Computed values

With DFT (r2SCAN), we obtain for TaMo2TiSi4 (Pmm2) a theoretical band gap E_g of 0.00 eV. Calculations on a sheet of TaMoS2Se2 (+4% uniaxial strain along a shortest lattice vector) with DFT (PBEsol) yield an electronic DOS in a window of about ±0.2 eV centered on the Fermi energy of 0.524 states/eV per atom, an elastic strain energy of 15.72 meV/atom and a 2D uniaxial stress σ (positive in tension) of 3.831 N/m. With rev-vdW-DF2, we obtain for Mo2W2S5Te3 (P3m1) a formation energy of -0.63 eV per atom. With PET-OMAD-S (machine-learned potential), we obtain for AlHg2CuSe4 (Cm) an atomic volume of 24.7 Å^3/atom. Calculations on BaKGeO3F (P-6m2) with DFT (r2SCAN) yield a formation energy of -2.36 eV per atom. With r²SCAN+rVV10, we obtain for CuCo3TaTi (R3m) a formation energy of -0.04 eV per atom. With DFT (r2SCAN), we obtain for PbNi6Ti (P4/mmm) a mass density of 10.20 g/cm3, an average nearest-neighbour interatomic distance of 2.529 Å, a lattice parameter along the a axis of 3.674 Å, a lattice constant c of 7.324 Å and a ⟨d⟩ from the Pb site to its 12 NNs of 2.655 Å. Calculations on Ti2CrRu (Fm-3m) with SevenNet-l3i5 (machine-learned potential) (remark: without LO-TO splitting) yield a highest-frequency Γ mode without LO–TO splitting of 214 cm⁻¹. Calculations on Cu2Ru3Ba (P6/mmm) with hybrid DFT (HSE06) yield an atomic volume of 17.2 Å^3/atom. With r²SCAN+rVV10, we obtain for Sn4Se3SC4N4F4 (Pm) ((001)-plane biaxial strain: -1.5%) an atomic volume of 20.0 Å^3/atom. With Stillinger-Weber (force field), we obtain for CdHgZn2S4 (I-42m) (-2% uniaxial strain along [001]) an atomic volume of 22.1 Å^3/atom. With r²SCAN+rVV10, we obtain for C5RuSe5 (C2/c) a harmonic mean of the directional hole effective masses of 1.051 mₑ. With DFT-LDA, we obtain for Hg2Ga2S3Te (Pm) an electronic DOS in a window of about ±0.2 eV centered on the Fermi energy of 0.137 states/eV per atom. With DFT (r2SCAN), we obtain for Al4Nb2La (I4/mmm) an atomic volume of 19.4 Å^3/atom. With MACE-MPA-0 (machine-learned potential), we obtain for CrMn2S6 (C2/m) (remark: doubtful: it includes the strain energy of another functional's geometry) a formation energy of -0.53 eV per atom. Calculations on Sc2CuAl3 (P3m1) (on the lattice of Sc2CuGa3) with hybrid DFT (HSE06) yield a bulk elastic modulus of 100 GPa. Calculations on Cd2BeTe3 (Cmc21) (constrained to the BeHg2Te3 lattice) with DFT (r2SCAN) yield an average nearest-neighbour interatomic distance of 2.583 Å and a ⟨d⟩ from the Cd site to its 4 NNs of 2.839 Å. Calculations on AlGa7P4Sb4 (R3m) with DFT (r2SCAN) yield an atomic volume of 24.5 Å^3/atom. With WC, we obtain for Cu2PtY3Mg3 (P-62m) (remark: doubtful: it includes the strain energy of another functional's geometry) a formation energy of -0.43 eV per atom. With hybrid DFT (HSE06), we obtain for V2LiNaSe3S (C2/m) ((001)-plane biaxial strain: +1.5%) an effective mass of electrons of 0.56 mₑ. Calculations on AuNb3Ta2 (Cmmm) with r²SCAN+rVV10 yield a theoretical band gap E_g of 0.00 eV. With hybrid DFT (HSE06), we obtain for BiPbRb (P63mc) a theoretical E_g^dir of 0.540 eV and a harmonic mean of the directional hole effective masses of 0.241 mₑ. Calculations on Cu3Co2Zr3 (P-62m) (ε_[0001] = -0.75%, uniaxial) with DFT (PBEsol) yield an atomic volume of 15.2 Å^3/atom. Calculations on Zr3AlTe (Cmcm) with hybrid DFT (HSE06) yield an atomic volume of 24.1 Å^3/atom. Calculations on KSbN2 (Fd-3m) with PET-OMAD-S (machine-learned potential) yield an atomic volume of 22.0 Å^3/atom. With WC, we obtain for TiNb2Si2C5 (P3m1) (on the lattice of ZrNb2Si2C5) an electronic DOS in a window of about ±0.2 eV centered on the Fermi energy of 0.411 states/eV per atom. Calculations on Ti5Co3 (P4/mmm) (at 6 GPa) with DFT (r2SCAN) yield an atomic volume of 13.6 Å^3/atom. Calculations on Au4AgBa2Sb3 (P-4m2) with PET-OMat-S (machine-learned potential) yield an atomic volume of 26.7 Å^3/atom. Calculations on wolfram (Pm-3n) (ε_[111] = -2%, uniaxial) with AM05 (remark: doubtful: the average over energy may be far from the value at the Fermi level itself, and can even change the other way) yield an electronic DOS in a window of about ±0.2 eV centered on the Fermi energy of 0.364 states/eV per atom. Calculations on Ba3Ga2O6 (I4/mmm) with MGGAC yield a harmonic mean of the directional hole effective masses of 1.212 mₑ. Calculations on Co7Mo3W2Ta (R3m) with DFT (r2SCAN) yield a net magnetic moment μ of 0.79 μ_B/atom. Calculations on ZnPbSe2 (Pmc21) with DFT (r2SCAN) yield an atomic volume of 30.0 Å^3/atom.